DFT results

| Crystal | Symmetry | System | Method | Result | lab value |
|---|---|---|---|---|---|
| Th$_3$Pd$_2$Si$_4$ | C2/m, monoclinic | - | r2SCAN meta-GGA | net magnetic moment 0.00 μB per atom | - |
| Cs$_2$PdH$_6$ | Fm-3m, cubic | - | HSE06 hybrid DFT | computed least direct gap 4.39 eV | - |
| CaNiBN | P4/nmm, tetragonal | - | r2SCAN meta-GGA | density 4.40 g/cm³; energy above competing phases -55 meV/atom; states at Fermi level 0.12 per eV per atom | density = 4.309 g/cm³ (tetragonal, from X-ray cell) |
| In7Te | Fm-3m | - | vdW-DF-cx | volume 27.1 Å³ per atom | - |
| YSb$_3$Te$_6$ | P2$_1$/m, monoclinic | - | HSE06 hybrid DFT | computed least direct gap 0.80 eV | - |
| Ba2InSbS5 | Pnma | (011) surface | r²SCAN+rVV10 | surface energy 0.34 J/m² | - |
| wurtzite-stannite Cu$_2$ZnSiS$_4$ | - | - | HSE06 hybrid DFT | formation energy -0.70 eV per atom | - |
| LiMn$_2$P$_5$O$_{16}$ | Pc, monoclinic | - | r²SCAN+U | volume 12.7 Å³ per atom | - |
| In$_2$GeSe$_4$ | C2/m, monoclinic | - | optB86b-vdW | density 5.79 g/cm³; energy above competing phases 30 meV/atom | - |
| LaPd$_2$Ga$_2$ (112) surface | P4/nmm, tetragonal | - | r2SCAN meta-GGA | work function 3.72 eV | - |
| Na3Zn2O4 | Pnnm | - | r2SCAN meta-GGA | formation energy -1.45 eV per atom | - |
| InSb$_3$Se$_6$ | P2$_1$/m, monoclinic | - | AMSET (on r²SCAN's bands) | mobility of electrons in the cell 101.9 cm²/(V s); mobility of holes in the cell 38.5 cm²/(V s) | - |
| VPt$_8$ (301) surface | I4/mmm, tetragonal | - | r2SCAN meta-GGA | surface energy 1.81 J/m² | - |
| rock-salt SrSe | Fm-3m | - | r2SCAN meta-GGA | density 4.48 g/cm³; energy above competing phases -511 meV/atom; cohesive energy 4.54 eV/atom | density = 4.53 g/cm³ (rock-salt, calculated density), cohesive energy = 776 kJ/mol (heats of formation) |
| Nb$_5$Se$_4$ | I4/m, tetragonal | - | r2SCAN meta-GGA | formation energy -0.80 eV per atom | - |
| YRh$_5$ | P6/mmm, hexagonal | - | r2SCAN meta-GGA | shear modulus 83 GPa; Young's modulus 218 GPa | - |
| Zn$_2$TeSe (11-20) surface | R3m, rhombohedral | - | r2SCAN meta-GGA | surface energy 0.30 J/m² | - |
| Co3Ni | P63/mmc | (20-21) surface | r2SCAN meta-GGA | surface energy 2.57 J/m² | - |
| V$_4$Mo$_3$Al | P4/mmm, tetragonal | - | r2SCAN meta-GGA | shear modulus 69 GPa; Young's modulus 187 GPa | - |
| Ga$_3$BN$_4$ (010) surface | Cm, monoclinic | - | r2SCAN meta-GGA | surface energy 1.38 J/m² | - |
| CoNi$_3$ | R-3m, rhombohedral | - | r2SCAN meta-GGA | largest atomic moment 1.97 μB; magnetisation 1.10 T; size of the spin polarisation at Fermi level 73 %; lead of parallel spins over the best other order 24 meV per magnetic atom | CoNi3 (Fm-3m): ordered moment = 1.9 μB (for Co, neutron diffraction), saturation moment per atom = 0.9 μB (extrapolated to 0 K and infinite field, magnetic induction) |
| BeB$_2$C$_2$ | Pmmn, orthorhombic | - | r²SCAN+rVV10 | bulk modulus 204 GPa | - |
| 2H-BaCoO$_3$ (10-10) surface | - | - | r2SCAN meta-GGA | surface energy 0.66 J/m² | - |
| CePa2O7 | Immm | - | HSE06 hybrid DFT | formation energy -3.49 eV per atom | - |